Calculated properties

MgCdZnS3 [P1] (on the lattice of MgCdZnSe3) was studied in DD-r²SCANH, where its computed Eg (direct) equals 3.409 eV.